We ran r2SCAN+rVV10//rev-vdW-DF2 on SiI(CH$_{3}$)$_{3}$ adsorbed on the Mo(110) surface (remark: the same calculation in rev-vdW-DF2 missed its lab check on binding energies) and found that its harmonic free energy of adsorption at 10 Pa (200 °C) is -0.04 eV, its harmonic free energy of adsorption at 10 Pa (300 °C) is 0.21 eV and its harmonic free energy of adsorption at 10 Pa (400 °C) is 0.45 eV. We ran HSE on nitrogen hopping between interstitial positions in B1 magnesium oxide (path: the lowest for long-range travel, charge -1) (remark: a rival form or path lies close; not checked against measurements) and found that its lowest principal value of the saddle's elastic dipole less the ground state's orientation average (positive if it expands the crystal) is -7.2 eV, its middle principal value of the saddle's elastic dipole less the ground state's orientation average (positive if it expands the crystal) is 1.2 eV and its highest principal value of the saddle's elastic dipole less the ground state's orientation average (positive if it expands the crystal) is 10.4 eV. We ran rev-vdW-DF2 on Me-amd loss from adsorbed Al(Me-amd)(C$_{2}$H$_{5}$)$_{2}$, giving Al(C$_{2}$H$_{5}$)$_{2}$* + Me-amd*, on Al/Ni-terminated NiAl(110) (Me-amd: N,N'-dimethylacetamidinate) (remark: this method missed its lab check) and found that its activation barrier from the adsorbed reactant is 0.36 eV and its energy of the transition state relative to the gas-phase reactant is -1.11 eV. When the reaction Si-H* + Hf(MeCp)2Me2 → Si-Hf(MeCp)2Me* + CH4 (Hf(MeCp)2Me2 = dimethylbis(methylcyclopentadienyl)hafnium) on Si(100)-(2×1), with one H on each dimer atom (1.18 nm² cell, gas at 10 Pa) is calculated with transition-state theory on rev-vdW-DF2//r2SCAN+rVV10 (remark: not checked against measurements), the Arrhenius activation energy of desorption of the gaseous product (250 °C) is 0.08 eV and the log10 of the rate constant of desorption of the gaseous product in s⁻¹ (250 °C) is 11.7. When a Zn atom (neighbours O at 1.91, 1.92, 1.96 and 1.97 Å; nearest metal Ga at 2.83 Å) in InGaZnO$_{4}$ in a low-density amorphous state at 5.53 g/cm³ (defect-free, melt-quenched sample 1) is calculated with HSE06 ΔSCF on r2SCAN geometries (remark: not checked against measurements; a learned potential made the glass), the core-level Zn 2p binding-energy shift (relative to its element's mean in the defect-free film) is -0.28 eV. We ran r2SCAN+rVV10 on an unsupported (10$\bar{1}$0) nanosheet of 6 cation layers taken from the wurtzite polymorph of AlN (P6_3mc) (cell: 2×1, cell area: 31 Å², H$_{2}$O uptake: 4 per face per cell) (remark: not checked against measurements) and found that its mean bond length in cation layer 1 (counted from the surface, mean of both faces) is 1.817 Å, its mean bond length in cation layer 2 (counted from the surface, mean of both faces) is 1.880 Å and its mean bond length in cation layer 3 (counted from the surface, mean of both faces) is 1.888 Å. When gaseous TiCl(NH3) (name: amminechlorotitanium) is calculated with ωB97M-V//ωB97X-D3(BJ) (remark: a ground state's spin is unsure), the change in the cation's energy on relaxing from the neutral's geometry is -0.27 eV. We ran TASK on r2SCAN geometries on the P42/mnm phase of SnO$_{2}$ in which tungsten substitutes for 2.08% of the tin atoms (5.7×10²⁰ dopants per cm³) (neutral dopants on a regular lattice, r2SCAN cell of the dopant-free crystal, SOC off) (remark: not checked against measurements; dopant states pin the Fermi level, so the carrier count is an estimate) and found that its dopant scattering potential for electrons (rms matrix element times cell volume, between states 0.57 Å⁻¹ apart and 1.07 eV from the band edge) is 72 eV Å³. When the ionization equilibrium FeCl$_{2}$(H$_{2}$O)$_{4}$ ⇄ H⁺ + FeCl$_{2}$(OH)(H$_{2}$O)⁻ + 2 H$_{2}$O in aqueous medium is calculated with ωB97M-V/SMD//B3LYP-D4 with 12 explicit outer waters (remark: this method missed its lab check; the method's mean absolute error on like measurements is 1.6 log units), the pKa at 25 °C is 11.9 and the standard Gibbs energy of reaction at 25 °C is 68.1 kJ/mol. When H-covered Rh(111) at a coverage of 1.3 H atoms/nm², starting from the clean surface (surface area of 0.75 nm² per cell) is calculated with r2SCAN+rVV10 (remark: its electronic state is in doubt; r2SCAN+rVV10's magnetism here may be an artefact; this method missed its lab check on level shifts), the work function is 5.27 eV and the change in work function from the unmodified surface is 0.03 eV. We ran DD-PBE0 on HSE06 geometries on As on Zr's site in monoclinic ZrO2 (P21/c) (charge 0, spin 1/2, about C1 symmetry, nucleus: Zr with 7 O at 2.04 to 2.27 Å, 3.68 Å from the atom with the most spin) (remark: this charge is never the stable one; the isotropic part is numerically unsure by about 3 MHz; the isotropic part lacks core polarization) and found that its isotropic ⁹¹Zr hyperfine coupling a is -6.71 MHz. We ran r2SCAN+rVV10//rev-vdW-DF2 on WCl$_{3}$(a) → WCl$_{2}$(a) + Cl(a) on the Si-terminated (112) face of the tetragonal polymorph of WSi$_{2}$ (remark: the same calculation in rev-vdW-DF2 missed its lab check) and found that its activation barrier from the adsorbed reactant is 0.02 eV. When gaseous GaCl2(NMe2) (name: dichloro(dimethylamido)gallium) is calculated with ωB97M-V//ωB97X-D3(BJ), the vertical ionization energy is 8.81 eV. When an isolated neutral Tc–Hg atom pair (b = 0 trajectory on the lowest electronic state found, as a function of relative translational energy) is calculated with scalar-relativistic ωB97M-V (remark: not checked against measurements), the distance of closest approach (at 1000 eV) is 0.741 Å and the distance of closest approach (at 3000 eV) is 0.542 Å. When the splitting of the silicon–chlorine bond of SiH$_{2}$(SiH$_{3}$)–Cl (a cluster mimicking silicon etched with a halogen) by OH⁻ in water (3 additional explicit water molecules, 1 M etchant, direct pathway without adduct formation) is calculated with ωB97M-V/SMD//B3LYP-D4 (remark: this method missed its lab check; the change with temperature is unreliable; rough, as its top isn't a saddle), the Gibbs energy barrier at 80 °C (largest rise from the reactants or any minimum reached first) is 37.4 kJ/mol and the log10 of the Eyring rate per bond in s⁻¹ (80 °C, 1 mol/L of etchant) is 7.3. We ran HSE on gold on the silicon site in alpha-quartz silica (P3$_{2}$21, No. 154) (charge +1, spin 1, about C1 symmetry, nucleus: O with 1 Si at 1.67 Å and 1 Au at 1.89 Å, 1.89 Å from the atom with the most spin, mean of 2 alike) and found that its isotropic ¹⁷O hyperfine coupling a is -6.04 MHz, its axial ¹⁷O hyperfine coupling b (A∥ = a + 2b) is -30.1 MHz, its quadrupole coupling eQVzz/h of ¹⁷O is -8.52 MHz, its field-gradient asymmetry η is 0.84, its net spin on the atom (in its Voronoi cell) is 0.347 electrons and its net s spin on the atom (in its PAW sphere) is 0.004 electrons. When fluorine on the oxygen site in zincite (zinc oxide) (q = +1) is calculated with r²SCAN (remark: such values missed their lab check, which had only other elements), the initial-state Zn 2p binding-energy shift from the perfect crystal (mean over 4 atoms 2.2 Å from the defect's centre) is 0.93 eV. We ran RPBE//rev-vdW-DF2 on the decomposition of surface-bound RuO$_{3}$(OH) to surface-bound RuO$_{4}$ and hydrogen adatom on Ru(0001) and found that its activation barrier from the adsorbed reactant is 0.97 eV. When gaseous MnCl2⁻ (quintet, anion of: manganese dichloride) is calculated with ωB97X-D3(BJ), the zero-point energy is 0.053 eV. When a Zn atom (in C2H5Zn; bonded to C, and to 3 O of the surface) of reacted ZnEt2 (split into C2H5Zn (on O) and C2H5 (on Al)) on bare α-Al$_{2}$O$_{3}$ (0001) substrate (adsorbate coverage of 0.73 per nm²) is calculated with PBEsol ΔSCF on r2SCAN+rVV10 geometries (remark: its lab check passed, but had no case like this; its calibration, in a metal, may not carry over; other products may be lower), the core-level Zn 2p3/2 binding energy (from the vacuum level of the adsorbate-free surface, calibrated to one measured line) is 1026.60 eV. We ran PBE0-D3(BJ)//ωB97X-D3(BJ) on vapor-phase SiH2 insertion into a bond of RhCl(PF3)2 producing Rh(SiH2Cl)(PF3)2 (remark: the same calculation in ωB97M-V missed its lab check on transition metals' reaction enthalpies) and found that its reaction enthalpy at 298 K is -302.7 kJ/mol. We ran r2SCAN+rVV10 on tricarbonyl(trimethylenemethane)ruthenium adsorbed on a full inhibitor layer of benzotriazole (bound by benzotriazole → C6H4N3* + ½ H2; 4.7 per nm²), less one molecule per cell, on bare Cu(111) (1.48 nm² cell) (remark: not checked against measurements) and found that its molecular adsorption energy (negative if bound) is -0.58 eV. We ran r²SCAN on an In atom (bonded to 5 O at 2.05 to 2.32 Å) in amorphous multicomponent oxide with In, Ga and Zn cations in a mole ratio of 1:3:2 (defect-free, melt-quenched sample 5) (remark: such values missed their lab check, which had only other elements; a learned potential made the glass) and found that its quadrupole coupling C_Q of ¹¹⁵In is 253 MHz and its field-gradient asymmetry η is 0.53. We ran r2SCAN + defect scattering theory on interstitial Al in OsAl (Pm-3m) (remark: not checked against measurements; a host atom left its site as it relaxed; spin-orbit coupling would change it) and found that its residual resistivity in the dilute limit is 12.0 μΩ cm per at.%. We ran r2SCAN+rVV10//rev-vdW-DF2 on the reaction HCO* → CH* + O* on Al-terminated Al3Ta(110) (remark: the same calculation in rev-vdW-DF2 missed its lab check) and found that its activation barrier from the adsorbed reactant is 0.10 eV. When the etch reaction MnCl2(s) + Hhfac(g) → MnCl(hfac)(g) + HCl(g) of periodic bulk crystal of MnCl$_{2}$ (R-3m) is calculated with r2SCAN+rVV10, the overall reaction energy per atom removed is 2.11 eV. We ran r2SCAN on r2SCAN+rVV10 geometries on a C atom (bonded to 2 F, and to Si and Co of the surface) of intact adsorbed CF2 on CoSi$_{2}$(111) without adsorbates, its outer trilayer consisting of one Co plane between two Si planes (adsorbate coverage of 0.91 per nm²) (remark: at best metastable, as a reacted form is lower) and found that its Bader charge of C (ground state) is 0.56 e, its Bader charge of C (with the core hole, counting its charge) is 0.02 e and its adsorbate's gain of Bader electrons with the core hole (which overstates the charge transfer) is 0.95. We ran HSE on H on N's site in ScAl7N8 (Cm) (an ordered alloy, on the 4b site with 3 Al + 1 Sc neighbours at a mean 1.91 Å) and found that its distance from the H atom to its nearest neighbour, Al (charge -1) is 1.73 Å, its displacement of the H atom from the lattice site (charge -1) is 1.31 Å, its distance from the H atom to its nearest neighbour, Al (charge -2) is 1.76 Å and its displacement of the H atom from the lattice site (charge -2) is 1.31 Å. We ran ωB97M-V//ωB97X-D3(BJ) on the gas-phase dissociation SiH2(OMe2)⁺ → SiH(OMe2) + H⁺ (remark: not checked against measurements) and found that its dissociation energy at 0 K is 9.88 eV. We ran LAK on r2SCAN geometries on an O atom (bonded to 1 In, 2 Ga and 1 Zn; 2.94 Å from the defect) at an O vacancy holding one H (charge -1; as H on metal; the missing O was bonded to 2 In, 1 Ga and 1 Zn; nearest metals Ga at 1.9 Å, Zn at 1.9 Å, In at 2.1 Å, In at 2.3 Å and In at 3.7 Å) in amorphous multicomponent oxide with In, Ga and Zn cations in a mole ratio of 3:1:2 (remark: such values missed their lab check; a learned potential made the glass; metals trap two of the electrons, and in HSE06 such forms are almost never as stable as charge +1; the sign means little, as η is near 1) and found that its quadrupole coupling C_Q of ¹⁷O is -2.28 MHz. We ran HSE06 + Boltzmann transport with a constant relaxation time on the Y-Ni-Ga compound YNiGa$_{4}$ (Cmcm, No. 63) (r2SCAN-relaxed structure, a < c < b) (remark: the same calculation in r2SCAN missed its lab check on Hall coefficients for a constant mean free path) and found that its ordinary weak-field Hall coefficient at 295 K (negative if electron-like) (field along a) is 1.97 ×10⁻¹⁰ m³/C, its ordinary weak-field Hall coefficient at 295 K (negative if electron-like) (field along b) is 1.95 ×10⁻¹⁰ m³/C, its ordinary weak-field Hall coefficient at 295 K (negative if electron-like) (field along c) is 2.13 ×10⁻¹⁰ m³/C and its ordinary weak-field Hall coefficient at 295 K (negative if electron-like) (averaged over directions) is 2.02 ×10⁻¹⁰ m³/C. We ran r2SCAN+rVV10 on a metal-ferroelectric-metal stack of (001)-oriented P4mm PbTiO$_{3}$ and Ir(001) electrodes at zero bias (17 cation planes thick, ending in PbO, fcc Ir strained to fit the film, abrupt single-domain model) (remark: the same calculation in HSE06 missed its lab check) and found that its electron barrier (interface that the polarization points away from) is 0.82 eV, its electron barrier (interface that the polarization points toward) is 1.02 eV, its hole barrier (interface that the polarization points away from) is 1.24 eV and its hole barrier (interface that the polarization points toward) is 1.03 eV.